Compound  Space group  Functional  Remark  Result
Ru$_{3}$Pt$_{3}$Ga  P$\bar{1}$  r²SCAN  -  energy above the convex hull of competing phases 44 meV/atom; E$_{coh}$ per atom 5.77 eV atom⁻¹; density of states at the Fermi level 0.70 per eV per atom
Fr$_{4}$RbAu$_{5}$  I4/m  r²SCAN  with spin-orbit coupling  energy above the convex hull of competing phases 88 meV/atom